When La5PdSn2 [I4/mmm] is calculated with LDA (VWN) (remark: doubtful: it includes the strain energy of another functional's geometry), the energy of mixing from Pd3Sn and La3Sn in the Pm-3m structure is 17.78 meV/atom.